DFT results

Calculations on Ce$_2$AuO$_4$ [I4/mmm] with WC (remark: doubtful: it includes the strain energy of another functional's geometry) yield a heat of formation of -2.4 eV atom⁻¹.
Calculations on ZrNbWC$_3$ [P3m1] with MACE-MPA-0 (machine-learned potential) yield a heat of formation of -0.5 eV atom⁻¹.
With DFT (PBE), we obtain for La2CaMoO6 [R-3] a heat of formation of -2.9 eV atom⁻¹.
With MACE-MPA-0 (machine-learned potential), we obtain for MgZnO2 [R-3m] a heat of formation of -2.1 eV atom⁻¹.
With DFT (PBE), we obtain for YSc4N5 [R-3m] (remark: doubtful: it includes the strain energy of another functional's geometry) a heat of formation of -1.9 eV atom⁻¹.
With DFT (PBEsol), we obtain for a 2D sheet of BiSbSeTe$_2$ (remark: doubtful: it includes the strain energy of another functional's geometry) a heat of formation of -0.2 eV atom⁻¹.
With revPBE, we obtain for SrFBr [P6$_3$/mmc] a heat of formation of -3.1 eV atom⁻¹.
Calculations on Co$_2$RuSi$_6$ [Immm] with MACE-MPA-0 (machine-learned potential) (remark: doubtful: it relaxed to a cell whose proportions differ from the given one's by over 8%) yield a heat of formation of -0.4 eV atom⁻¹.